Simulation summary

Formula & Symmetry & Case & Functional & Remark & Result \\
\hline
ordered Hf$_{0.5}$Zr$_{0.5}$O$_2$ & Cmmm & $\mathrm{Pt_{Hf}}$ defect & DFT-r2SCAN & - & nearest-neighbour Pt–O distance, charge state -2 2.06 angstrom; off-centre displacement of the Pt atom at charge -2 0.00 angstrom; nearest-neighbour Pt–O distance, charge state -4 1.98 angstrom; off-centre displacement of the Pt atom at charge -4 1.28 angstrom \\
zirconium disilicide (ZrSi$_2$) & Cmcm & unsupported nanowire of diameter 0.93 nm with its axis along [100], made, 15-atom Zr$_5$Si$_{10}$ repeat unit & RPBE on rescaled r2SCAN geometries & this method missed its lab check on elements' work functions; partly reconstructed from the ideal cut & work function 3.71 eV \\
reaction Al(hfac)Cl2* → AlCl2* + hfac* on Al/Cu-terminated θ-CuAl2(101) & - & hfac: hexafluoroacetylacetonate & rev-vdW-DF2 & this method puts whole depositions too far uphill; the surface itself rearranges & ΔE of reaction with adsorbates at infinite separation 0.40 eV \\
β-Si3N4 & P63/m & Pd on Si's site, charge -1, spin 3/2, about Cs symmetry, nucleus: Si with 4 N at 1.68 to 1.75 Å, 2.96 Å from the atom with the most spin & DD-PBE0 on HSE06 geometries & the ground state is unsure & local spin population from Voronoi analysis 0.011 electrons \\